Simulation summary

Calculations on V2CrSi in No. 40 with DFT (r2SCAN) yield a mean atomic volume of 12.2 A^3/atom.

With DFT (r2SCAN), we obtain for L12 Fe3Ni in Pm-3m a d(log moment)/d(log volume) of 0.52 and a bulk modulus of 176 GPa.

With DFT (r2SCAN), we obtain for CaPt3As in No. 107 a 5d-projected electron count per Pt site in the occupied bands of 9.0, a centre of gravity of the occupied Pt 5d states with respect to the Fermi energy of -3.56 eV, a 4s-projected electron count per As site in the occupied bands of 1.7, a centre of gravity of the occupied As 4s states with respect to the Fermi energy of -12.59 eV, a 4p-projected electron count per As site in the occupied bands of 3.6 and a centre of gravity of the occupied As 4p states with respect to the Fermi energy of -5.33 eV.

Calculations on Zn2PtBr8 in No. 12 with hybrid DFT (HSE06) yield a calculated energy band gap of 2.27 eV.

Calculations on Mg4Pd5Bi4 in No. 160 with DFT (r2SCAN) yield a mean atoms-in-molecules (AIM) charge on Mg of 1.59 e, a mean atoms-in-molecules (AIM) charge on Pd of -1.12 e and a mean atoms-in-molecules (AIM) charge on Bi of -0.19 e.

Calculations on Sb-121 Moessbauer spectrometry of LaRu2Sb2 in No. 129 with DFT (r2SCAN) yield an average isomer shift relative to InSb of 2.11 mm/s.

Calculations on Sc2AgZn2 in No. 127 with DFT (r2SCAN) yield a bare intraband plasma frequency ħω_p of 4.17 eV, an unscreened plasma energy (minimum over polarisation directions) of 3.40 eV, a lowest plasmon frequency of 12.20 eV, a localised surface plasmon Q factor (−ε1/ε2) for 633 nm light of 0.44, an αs (opaque sample) of 41 % and a visible light transmission (VLT) through a 10 nm film of 34 %.

Calculations on Y3CuZn in No. 63 with DFT (r2SCAN) yield a mean atoms-in-molecules (AIM) charge on Y of 1.15 e, a mean atoms-in-molecules (AIM) charge on Cu of -1.67 e and a mean atoms-in-molecules (AIM) charge on Zn of -1.69 e.

With DFT (r2SCAN), we obtain for Ba2Zn3Ga in No. 69 a heat of formation of -0.28 eV per atom.

With DFT (r2SCAN), we obtain for Sc4AlC2S in No. 187 a real part ε1 of the complex permittivity for 633 nm light of 5.6 and an absorptive part ε2 of the complex permittivity for 633 nm light of 11.

With r²SCAN+rVV10, we obtain for GaSbTe3 in P21/m a hole DOS effective mass of 1.6 m_0, a VB effective density of states at 300 K of 5e+19 cm^-3 and an E(VB) − E(VB−1) of 0.11 eV.

With DFT (r2SCAN), we obtain for Ba2CuF7 in No. 15 an elastic tensor component C11 of 69.1 GPa, an elastic tensor component C12 of 37.5 GPa, an elastic tensor component C13 of 22.5 GPa, an elastic tensor component C22 of 60.9 GPa, an elastic tensor component C23 of 42.0 GPa and an elastic tensor component C33 of 127 GPa.